Task: estimate the r2SCAN result for YHfTaO6 (space group P-31c).
Answer: elastic constant C33 175.8 GPa, elastic constant C44 82.20 GPa, Poisson's ratio (Hill average) 0.292, longitudinal speed of sound in a polycrystal 5.934 km/s, transverse speed of sound in a polycrystal 3.216 km/s and elastic Debye temperature 452.9 K